DFT results

1. PdSi (space group Pnma), 0.2 at.% excess Pd: PBEsol + transition-state theory with r2SCAN vibrations (remark: the same calculation in r2SCAN missed its lab check on diffusion in compounds; a lower path may exist) Ea of Pd net-transport diffusivity (not tracer) at 300 °C, ∥ c 1.50 eV, log₁₀(Dc / cm² s⁻¹) for net Pd transport at 100 °C (non-tracer) -25.5, log₁₀(Dc / cm² s⁻¹) for net Pd transport at 300 °C (non-tracer) -18.4, log₁₀(Dc / cm² s⁻¹) for net Pd transport at 400 °C (non-tracer) -16.4
2. Al₃Pd₂ (space group P3̄m1), stoichiometric crystal: RPBE + transition-state theory with r2SCAN vibrations (remark: the same calculation in r2SCAN missed its lab check on diffusion in compounds; a lower path may exist) Ea of Pd net-transport diffusivity (not tracer) at 300 °C, ∥ c 3.02 eV, log₁₀(Dc / cm² s⁻¹) for net Pd transport at 100 °C (non-tracer) -40.6, log₁₀(Dc / cm² s⁻¹) for net Pd transport at 300 °C (non-tracer) -26.4, log₁₀(Dc / cm² s⁻¹) for net Pd transport at 400 °C (non-tracer) -22.4
3. Pd2Si (space group P-62m), stoichiometric crystal: PBEsol + transition-state theory with r2SCAN vibrations (remark: the same calculation in r2SCAN missed its lab check on diffusion in compounds; the crystal distorts easily, so it may depend on the cell; a lower path may exist) Ea of Pd net-transport diffusivity (not tracer) at 300 °C, ∥ c 2.01 eV